Computed values

aqueous-phase [V(H2PO4)(OH)(H2O)4]+, octahedral, triplet, ligand bound by 1 phosphoryl O, protonated at phosphoryl O ×2; ligand, in any protonation state: phosphate by B3LYP-D4/C-PCM with 12 explicit outer waters -> average V–O bond distance for coordinated phosphoryl groups 1.974 Å, mean bond length ⟨V–OH⟩ 1.891 Å, mean bond length ⟨V–Ow⟩ 2.090 Å, H-bond count with outer waters (solute as donor) 10, nHB accepted from outer-shell waters 6
hexagonal wurtzite-phase CdS, space group P6₃mc (No. 186), with Cl on 6.25% of the S sites (1.2×10^21 cm^-3), neutral dopants in a periodic supercell, lattice constants fixed at the undoped r2SCAN+rVV10 values, without SOC by LAK on r²SCAN geometries (remark: not checked against measurements) -> rigid-band Fermi level above the CBM of the pristine host at the same electron density 1.285 eV, Fermi-level DOS of the undoped crystal in the rigid-band approximation (RBA) at the same electron density n 2.3e+21 per eV per cm³
aluminium arsenide, Cr substitutional on Al, defect charge -1, spin moment 4 μB, phonon-electron scattering not included by r²SCAN + T-matrix and Boltzmann transport (remark: this method missed its lab check on dopants that give free carriers; the defect's scattering is probably a little low; leaves out scattering by the defect's spin or reorientation) -> κ_lat(300 K) at a defect concentration of 1×10¹⁷ cm⁻³ 99.4 W m-1 K-1, kL (300 K, defect conc. 1e18 cm⁻³) 91.1 W m-1 K-1, 300 K lattice thermal conductivity at a defect density of 1E19 cm-3 60.5 W m-1 K-1, lattice thermal conductivity κL (300 K, 1e20 defects/cm³) 22.7 W m-1 K-1, lattice thermal conductivity κL (300 K, 1e21 defects/cm³) 6.13 W m-1 K-1
hydroxylated hexagonal La2O3(0001) surface with 10.0 OH/nm², band of the O-H stretch of OH bonded to three La (one mode per cell) at the reacting site after the step O-H* + HfCl4 → O-HfCl3* + HCl, 1.2 nm² supercell by PBEsol (remark: one of several forms of this termination; the product may have lower forms) -> avg. bond length (stretching bonds) 0.974 Å